r²SCAN+rVV10 run on Ru(0001), with a quarter layer of O in hcp hollows (2×2), surface Ru atom (bonded to 9 Ru, and to S of the adsorbate; 0.9 Å below the adsorbate-free surface's top heavy atom) beside reacted SF4 (split into F3S (on Ru) and F (on Ru)), coverage 0.99 per nm² (remark: other products may be lower) finished: shortest bond length Ru-Ru = 2.71 Å, longest bond length Ru-Ru = 2.82 Å, bond length Ru-S (to the adsorbate) = 2.02 Å